Q: What does HSE give for In8Bi3P5 [C2] (remark: doubtful: it includes the strain energy of another functional's geometry)?
A: The alloy formation enthalpy from the P42/mnm parent compounds InBi and InP is 85.27 meV per atom.